Calculated properties

| Crystal | Symmetry | System | Theory | Result |
|---|---|---|---|---|
| Pt6PdFe2 | C2/m | - | hybrid DFT (HSE06) | electronic DOS in a window of about ±0.2 eV centered on the Fermi energy 0.460 states/eV per atom; spin polarization ratio near the Fermi energy -27.79 %; largest local spin magnetic moment μ_spin 3.739 μ_B |
| Ga2MnSbO8 | Cmmm | at p = 15 GPa | HSEsol | largest local spin magnetic moment μ_spin 2.510 μ_B |